Calculated properties

## PbCuSc (F-43m, #216)
GGA-PBEsol results
remark: without LO-TO splitting
ω_max(Γ): 215 1/cm

## MgAg2Al2 (C2/m)
HSE06 results
remark: without LO-TO splitting
ω_max(Γ): 325 1/cm